DFT results

perovskite YTiO3, bands: r2scan, kelvin: 600
functional: r²SCAN+DMFT on the frontier bands at 600 K
instantaneous local magnetic moment along one axis from DMFT on the frontier bands: 1 Bohr magnetons